formula, case, method, remark, transition-state energy of an earlier step on adsorption (relative to the separated reactants) [eV]
amorphous Al2O3 surface with an OH density of 7.2 nm⁻², "reaction O-H* + SiCl4 → O-SiCl3* + HCl, 1.11 nm² cell", rev-vdW-DF2//r2SCAN+rVV10, "r2SCAN+rVV10 missed its lab check on barriers; a lower path may exist; an adduct forms first, over the path's highest saddle; one patch of a glass that a learned potential made; the slab has a lower form", -0.34